r²SCAN gives an In atom (with a share of the trapped electrons; neighbours O at 2.11, 2.14, 2.32 and 2.47 Å; nearest metal Ga at 2.64 Å; 1.71 Å from the defect) at an O vacancy (charge 0; the missing O was bonded to 1 In and 2 Ga; nearest metals Ga at 1.6 Å, In at 1.7 Å, Ga at 2.5 Å, Zn at 3.0 Å and Ga at 3.5 Å) in low-density a-InGaZnO4 (ρ = 5.53 g/cm³) (remark: a learned potential made the glass) an excess s-electron population in the atomic sphere over that of the same atom in the absence of the defect of 0.13.